Calculated properties

formula & symmetry & system & functional & remark & result \\
\hline
kawazulite (Bi2Te2Se) & - & selenium vacancy defect (VSe) & HSE06 & further charges may be stable & (2+/+) double donor level above the valence band 0.71 eV; (2+/+) double donor level below the conduction band 0.00 eV; (+/0) donor level above the valence band 0.71 eV; (+/0) donor level below the conduction band 0.00 eV \\
spinel ZIS & - & zinc-on-indium antisite defect (ZnIn) & r2SCAN with HSE06 band edges & - & (3+/−) transition level above the valence band 0.70 eV; (3+/−) transition level below the conduction band 1.66 eV \\
Sr2ScGaS5 & Cmc21 & Mg on Sc's site & HSE06 & - & (+/−) transition level above the valence band 0.68 eV; (+/−) transition level below the conduction band 2.26 eV \\
Ba4P2O & I4/mmm & (1 1 2) surface, terminated by a half layer of Ba, with Ba beneath, from the bulk band edges & r2SCAN+rVV10 & - & VBM depth below vacuum 2.32 eV \\
La2OSeF2 & R-3m & (10-14) surface, F-terminated, with La beneath & r2SCAN & - & surface energy 0.58 J/m² \\
YxMg1−xB2 (x = 0.25) & P6/mmm & random solid solution & r2SCAN & - & mixing enthalpy ΔH_mix 19.1 meV/atom; ΔH_mix/[x(1 − x)] 0.305 eV per shared site; ρ 3.34 g/cc; V/V_Vegard − 1 1.4 % \\
hexagonal boron nitride & - & carbon-for-boron substitution (CB) & HSE06 & - & (+/0) donor level above the valence band 3.63 eV; (+/0) donor level below the conduction band 1.92 eV; (0/−) acceptor level above the valence band 5.39 eV; (0/−) acceptor level below the conduction band 0.16 eV \\
Nd3Cu4Ge4 & Immm & (0 1 1) surface, Nd-terminated, with Cu and Ge beneath & r2SCAN & - & change in distance of the outermost Nd atoms from the slab midplane on relaxation 0.00 angstrom \\
Nd10Au3As8O10 & I4/m & (101) surface, ending in Au over Nd and, on the other side, ending in Nd over O, As, O, Nd and Nd & r2SCAN & - & avg. surface energy γ_s 0.94 J/m²; mean direction-averaged surface stress (tensile positive) 0.3 N/m \\
ordered Ga0.25Al0.75N & Pmn21 & - & r2SCAN & - & Al–N nearest-neighbor distance 1.88 angstrom; Ga–N nearest-neighbor distance 1.95 angstrom \\
ordered Mg0.5Zn0.5O & Pmc21 & thulium-for-zinc substitution (TmZn), in the growth environment that most promotes this defect & r2SCAN with HSE06 band edges & - & formation energy for E_F in the middle of the band gap 0.02 eV \\
LiGdCl4 & I41/a & (0 0 1) surface, terminated by 2 Cl, with LiGd beneath, from the bulk band edges & HSE06 & - & CBM depth below vacuum 3.16 eV \\